First-principles data

With DFT-HSE06, we obtain for a substitutional P impurity at the O site (P_O) (next to 1 Mn and 2 Ti) in monoclinic TiMnO4 [P21/c, no. 14] (substitution level 1/24) a lattice parameter a of 5.637 Å, a unit-cell edge length b of 4.715 Å, a length of lattice vector c of 5.442 Å, a mean dopant–neighbour distance over the 3 closest atoms of 1.593 Å and a relative change in mean atomic volume of 12.21 %.
With DFT-r2SCAN, we obtain for a substitutional Be impurity at the Fe site (Be_Fe) in tetragonal FeSi2 [P4/mmm, no. 123] (substitution level 1/8) a lattice parameter a of 2.670 Å, a length of lattice vector c of 5.136 Å, a mean dopant–neighbour distance over the 8 closest atoms of 2.363 Å and a relative change in mean atomic volume of -0.200 %.
With DFT-r2SCAN, we obtain for a substitutional Cd impurity at the Al site (Cd_Al) (next to 4 As) in orthorhombic ordered Ga0.25Al0.75P0.25As0.75 [Amm2, no. 38] (substitution level 1/18) a lattice parameter a of 3.988 Å, a unit-cell edge length b of 7.978 Å, a length of lattice vector c of 11.27 Å, a mean dopant–neighbour distance over the 4 closest atoms of 2.581 Å and a relative change in mean atomic volume of 0.821 %.
With DFT-PBEsol, we obtain for monoclinic Co2NiB [C2, no. 5] a lattice parameter a of 11.82 Å, a unit-cell edge length b of 4.101 Å and a length of lattice vector c of 8.355 Å.
With DFT-r2SCAN, we obtain for a substitutional Na impurity at the Ca site (Na_Ca) (site 1 of 2) in triclinic Ca2CrN3 [P-1, no. 2] (substitution level 1/12) a lattice parameter a of 5.521 Å, a unit-cell edge length b of 5.681 Å, a length of lattice vector c of 6.294 Å, a mean dopant–neighbour distance over the 6 closest atoms of 2.600 Å and a relative change in mean atomic volume of 0.067 %.
Calculations on U2Co3Si [P63/mmc] with DFT-PBEsol yield a lattice parameter a of 5.037 Å, a length of lattice vector c of 7.436 Å, a ρ of 13.84 g cm⁻³, a mean nearest-neighbor separation of 2.461 Å and a shortest nearest-neighbor distance of 2.362 Å. In experiments on it, a = 5.139, c = 7.585 Å (MgZn2 type).
Calculations on monoclinic Mo2VReS8 [Cm, no. 8] with r²SCAN+D3(BJ) yield a lattice parameter a of 24.38 Å, a unit-cell edge length b of 3.184 Å and a length of lattice vector c of 5.490 Å.
With DFT-r2SCAN, we obtain for tetragonal CuInSn [P4/nmm, no. 129] a lattice parameter a of 4.487 Å and a length of lattice vector c of 6.393 Å.